Calculated properties

Within harmonic transition-state theory on optB88-vdW//rev-vdW-DF2, the conversion of adsorbed Co(CH$_{3}$)Cl and adsorbed hydrogen into adsorbed CoCl and adsorbed CH$_{4}$ on Co(0001) (remark: the same calculation in rev-vdW-DF2 missed its lab check on barriers; the saddle is only one stage's, and another may be higher; DFT didn't follow the whole path) is found to have a log10 of the site-normalized forward rate constant in s⁻¹ at unit coverages, 200 °C of 5.5, a log10 of the site-normalized forward rate constant in s⁻¹ at unit coverages, 300 °C of 7.0, a log10 of the site-normalized forward rate constant in s⁻¹ at unit coverages, 400 °C of 8.1 and a log10 of the backward rate constant in site⁻¹ s⁻¹ at 300 °C and unit coverages of 5.4. an O vacancy in a stack of amorphous Ta2O5 between TiN(001) electrodes with 5.2 more O per nm² (8.4 Å from the electrode's outer plane at interface 2, in the amorphous Ta2O5, at a site bonded to 3 Ta, 8.6×10¹³ per cm²) was studied in LAK (remark: one site in one model; includes a wider rearrangement of the stack; a lone defect's would differ; not checked against measurements), where its defect formation energy, E$_{F}$ set by the metal electrode, μ from the total energy of the O$_{2}$ molecule equals 3.16 eV, its energy of O uptake by the electrode from this site onto an interior N site, the N relocating towards or into the interface (negative when downhill) equals 3.50 eV, its scavenging energy for moving this site's O into an existing N vacancy in the electrode (negative = favourable) equals -1.44 eV and its reaction energy for moving this site's oxygen atom to the nearer interface (negative = exothermic) equals -0.22 eV. Within RPBE//r2SCAN+rVV10, the removal of one surface atom as AlO(g) on O-covered Al(111) at a coverage of 14.5 O atoms/nm², starting from the clean surface (0.83 nm² cell) (remark: not checked against measurements; an upper bound) is found to have a minimum removal energy over the sites sampled, any ligands coming from the surface of 6.87 eV. Within LAK + Boltzmann transport with a constant relaxation time, the lead niobium sulfide PbNbS$_{2}$ (P6$_{3}$/mmc, #194) (r2SCAN structure) (remark: the same calculation in r2SCAN missed its lab check on Hall coefficients for a constant mean free path; so anisotropic that a polycrystal's value can lie far from the mean) is found to have an ordinary Hall coefficient R$_{0}$ at 295 K in a weak field parallel to a (negative for electron-like carriers) of 2.55 ×10⁻¹⁰ m³/C, an ordinary Hall coefficient R$_{0}$ in the low-field limit (T = 295 K, H ∥ c, negative for electrons) of 1.56 ×10⁻¹⁰ m³/C and a 295 K ordinary Hall coeff. (low field, avg. over directions, − for electrons, + for holes) of 2.22 ×10⁻¹⁰ m³/C. hexafluoroacetylacetone (enol) adsorbed on fluorinated monoclinic HfO2(-111), with 18.3 F per nm² (coverage 0.76 per nm², intact) was studied in ωB97M-V//r2SCAN+rVV10 (remark: not checked against measurements; the surface is metastable, as it has a lower form; a bond of the surface opens), where its binding energy to the surface (negative if bound) equals -0.98 eV. scandium-doped HfO$_{2}$ in the polar Pca2_1 phase, Sc on 12.5% of cation sites with compensating V_O on 3.12% of O sites ((111) film at 0% biaxial strain, one quasi-random Hf28Sc4O62 cell, single domain, axis 1 the long one and 3 along the polarization as counted from fluorite) was studied in PBEsol (remark: not checked against measurements), where its elastic stiffness C$_{44}$ equals 75 GPa, its elastic stiffness C$_{55}$ equals 73 GPa and its elastic stiffness C$_{66}$ equals 107 GPa. Within ωB97M-V//ωB97X-D3(BJ), the gas-phase dissociation GaH2(NMe2)⁺ → GaH(NMe2) + H⁺ (remark: not checked against measurements) is found to have a reaction energy for dissociation at 0 K of 9.07 eV. Within HSE06 on r2SCAN geometries, an O atom (bonded to 1 In, 1 Ga and 1 Zn; 3.35 Å from the defect) at interstitial H (charge -1; as H on metal; nearest metals Zn at 1.7 Å, Zn at 1.8 Å, Zn at 2.9 Å, In at 3.0 Å and Ga at 3.6 Å) in reduced-density amorphous InGaZnO$_{4}$ (ρ = 5.24 g cm⁻³) (remark: such values missed their lab check; a learned potential made the glass; usually not the lowest form at this charge; includes a lasting rearrangement of the glass) is found to have a C_Q (e²qQ/h) of ¹⁷O of 5.21 MHz. wz-AlN:Ca,Hf with 8.33% Ca and 8.33% Hf as percentages of all cation sites ((0001) film at -2% biaxial strain, one quasi-random Al40Ca4Hf4N48 cell, single domain) was studied in PBEsol (remark: the same calculation in r2SCAN+rVV10 missed its lab check), where its d33,f (clamped film, out-of-plane) equals 4.26 pm/V. single Ni atom on freestanding 1H-MoSe$_{2}$ monolayer with one Se vacancy in the top Se layer was studied in RPBE on r2SCAN+rVV10 geometries (remark: the same calculation in r2SCAN+rVV10 missed its lab check), where its binding strength at the deepest site, measured from the isolated atom (positive if bound) equals 3.63 eV, its transition-state energy for penetration relative to the free atom equals -0.82 eV, its lowest-energy-site energy with respect to an adatom on the pristine monolayer equals -1.37 eV and its energy change from an adatom on the pristine sheet to the transition state for crossing the sheet equals 1.44 eV. Within r2SCAN+rVV10, the etch step (*Ge)(*Si)SiCl2 + HCl(g) → (*Ge)SiCl3 + *SiH (HCl breaking the Si-Si back bond; once the site has reacted with 1 Cl2) on Si0.5Ge0.5(100)-(2×1), with one Cl on each dimer atom (1.22 nm² cell) (remark: not checked against measurements; includes the strain of a crowded layer; one random arrangement of the alloy) is found to have an E$_{ads}$ before reaction (negative = bound) of -0.17 eV and a reaction energy relative to the separated reactants of -1.13 eV. The reaction Si-N + CH3OH → Si-OCH3 + H-N of one molecule with one Si-N bond in Si$_{44}$N$_{62}$H$_{26}$ supercell representing amorphous SiN:H with 20 at% H (at one 1.74 Å bond picked as typical, with the attacked Si bonded to 1 H and 3 N, and the leaving N to 3 Si at angles of 111° and 126° to the bond) was studied in rev-vdW-DF2 on r2SCAN+rVV10 geometries (remark: not checked against measurements; the glass is a bond-switching model), where its relative energy ΔE of the reactant complex (free gas + empty glass = 0) equals 1.55 eV. Mn at the Σ7 (111) twist grain boundary in fcc Cu (substituting for Cu, 2.58 solute atoms per nm²) was studied in r2SCAN + Landauer transport (remark: this method missed its lab check on pure metals' clean boundaries; the solute changed the boundary's structure; the functionals differ widely on the added resistance; what a magnetic solute adds depends strongly on the functional; may not be converged), where its RA of the spin-up channel alone equals 0.222 fΩ m² and its spin-down resistance-area product equals 0.429 fΩ m². a single Ru adatom on W(110) with Zr in a quarter of its top layer was studied in r2SCAN+rVV10 (remark: not checked against measurements; the added element's arrangement is assumed), where its adatom migration barrier for hopping in the most favourable direction equals 1.860 eV. The etch step (*N)SiF3 + COF2(g) → *N(COF) + SiF4(g) (COF2 breaking the last Si-N back bond; once the site has reacted with 2 HF) on non-crystalline Si$_{3}$N$_{4}$ with areal densities of 4.3 fluorine atoms/nm² and 4.3 NH groups/nm² (at the Si that starts bonded to F at 1.57, F at 1.58, F at 1.58 and N at 1.67 Å, whose 1.67 Å bond breaks, 1.16 nm² cell) was studied in r2SCAN+rVV10 (remark: its edge-sharing tetrahedra may be unusually reactive; one patch of a glass that a learned potential made; one site of one small amorphous model; the surface is metastable, as it has a lower form), where its calculated E$_{g}$ (thin slab with surface states, after the step, any gaseous product desorbed) equals 4.27 eV. scandium-doped ZrO$_{2}$ in the polar Pca2_1 phase, Sc on 6.25% of cation sites with compensating V_O on 1.56% of O sites ((111) film at +2% biaxial strain, one quasi-random Zr30Sc2O63 cell, single domain, axis 1 the long one and 3 along the polarization as counted from fluorite) was studied in r2SCAN (remark: not checked against measurements), where its piezoelectric constant e$_{33}$ equals -1.35 C/m², its piezoelectric constant e$_{31}$ equals -2.85 C/m², its piezoelectric constant e$_{32}$ equals -2.16 C/m², its piezoelectric constant e$_{15}$ equals -0.40 C/m² and its piezoelectric constant e$_{24}$ equals 0.77 C/m². Within r2SCAN+rVV10, the reaction Si-O + HF → Si-F + H-O of one molecule with one Si-O bond in borosilicate glass with four B to 15 Si (modelled as Si30B8O72) (at one 1.62 Å bond picked for a low transition state, with the attacked Si bonded to 4 O, and the leaving O to 2 Si at an angle of 130° to the bond) (remark: not checked against measurements; the glass is a bond-switching model) is found to have a relative energy ΔE of the reactant complex (free gas + empty glass = 0) of -0.51 eV. the dissociation of adsorbed AlH(acac) into adsorbed AlH and adsorbed acac on Al/Ni-terminated NiAl(110) (acac: acetylacetonate) was studied in harmonic transition-state theory on optB88-vdW//rev-vdW-DF2 (remark: the same calculation in rev-vdW-DF2 missed its lab check on barriers), where its log10 of the forward rate constant in s⁻¹ at 200 °C equals -0.3, its log10 of the forward rate constant in s⁻¹ at 300 °C equals 2.1, its log10 of the forward rate constant in s⁻¹ at 400 °C equals 3.8 and its log10 of the backward rate constant in site⁻¹ s⁻¹ at 300 °C and unit coverages equals 10.3. The etch step (*O)2SiF2 + H2(g) → (*O)SiHF2 + *OH (H2 breaking the Si-O back bond; once the site has reacted with 1 HF) on amorphous SiO$_{2}$ with a surface OH density of 4.1 nm⁻² (at the Si that starts bonded to F at 1.57, F at 1.58, O at 1.60 and O at 1.61 Å, whose 1.61 Å bond breaks, 1.45 nm² cell) was studied in HSE06-D3(BJ)//r2SCAN+rVV10 (remark: one patch of a glass that a learned potential made; one site of one small amorphous model; the surface is metastable, as it has a lower form), where its calculated initial thin-slab band gap including surface states equals 7.42 eV, its energy of the highest occupied state of the initial slab, referenced to vacuum equals -8.96 eV, its lowest unoccupied level of the slab relative to the vacuum level before reaction equals -1.55 eV, its calculated thin-slab band gap including surface states at the transition state equals 7.49 eV and its calculated band gap of the thin slab with adsorbed products, including surface states equals 7.59 eV. the gas-phase reaction AlH(CH3)2 → AlH(CH2) + CH4 was studied in rev-vdW-DF2//PBE0-D3(BJ) (remark: the same calculation in ωB97M-V missed its lab check on main-group barriers), where its activation enthalpy of an individual reaction step at 298 K equals 286.5 kJ mol⁻¹. the niobium–iridium interface formed by joining the bcc Nb(110) and fcc Ir(111) surfaces (listed from the bottom up, matched at 5:6 surface cells, strained by up to 0.6%, each crystal's close-packed rows turned from the last one's by 19°) was studied in PBEsol + spin-orbit coupling + Landauer transport (remark: the same calculation in r2SCAN missed its lab check; an idealized interface), where its RA product equals 0.770 fΩ m², its 1 − T̄ for electrons incident from the lower Nb (T̄ = mean transmission probability) equals 59.3 %, its mean reflection coefficient for electrons arriving from the top Ir layer equals 57.8 % and its Landauer–Büttiker conductance per unit area equals 0.7609 ×10¹⁵ S/m². Within transition-state theory on rev-vdW-DF2//r2SCAN+rVV10, the reaction NH3(g) + CH3* → NH2* + CH4(g) (exchange with a surface group; the molecule's H atom bonds to the surface group's C atom, and the rest of the molecule stays on the surface) at a surface Ga atom on otherwise H-covered In0.25Ga0.75N(0001) (H on three top atoms in four, a neighbouring Ga bears H, 1.11 nm² cell) (remark: not checked against measurements; one random arrangement of the alloy) is found to have a log rate (base 10, s⁻¹ per free site) with the gas at 1 Torr as the initial state, at 700 °C of 2.7, a log rate (base 10, s⁻¹ per free site) with the gas at 1 Torr as the initial state, at 900 °C of 2.7, a log rate (base 10, s⁻¹ per free site) with the gas at 1 Torr as the initial state, at 1100 °C of 2.7, a log10 of the rate coefficient in s⁻¹ for crossing the barrier out of the adsorbed state at 700 °C of 6.1, a log10 of the rate coefficient in s⁻¹ for crossing the barrier out of the adsorbed state at 900 °C of 7.2 and a log10 of the rate coefficient in s⁻¹ for crossing the barrier out of the adsorbed state at 1100 °C of 8.0. Within r2SCAN, a S_Co substitutional defect at the Σ5 (310)[001] symmetric tilt GB in CoSi$_{2}$ (fluorite) (substituting on the most compressed Co site, one solute atom per 0.89 nm²) (remark: not checked against measurements; a lower, rearranged form isn't counted) is found to have a solute segregation energy, referenced to a substitutional site in bulk CoSi$_{2}$ (negative values favour segregation) of 1.27 eV. Within DD-r2SCAN + one-dimensional multiphonon theory with HSE06 coupling, Rh on Si's site in diamond cubic Si (Fd-3m) (net spin 0 μB at charge +1 and 1 μB at charge 0) (remark: from an extrapolated curve; other routes probably dominate; such values missed their lab check badly, and real capture can be far faster) is found to have a direct MPE electron capture cross section at 300 K (initial charge +1) of 2.8e-18 cm².